When a surface Rh atom (bonded to 9 Rh, and to Cl of the adsorbate; 0.1 Å above the adsorbate-free surface's top heavy atom; one of 2 alike) beside intact adsorbed SiMeCl3 on bare Rh(111) (coverage 1.01 per nm²) is calculated with r2SCAN+rVV10 (remark: at best metastable, as a reacted form is lower), the min. Rh-Rh bond distance is 2.68 Å, the longest Rh-Rh bond distance is 2.71 Å and the Rh(surface)-Cl(adsorbate) bond distance is 2.62 Å.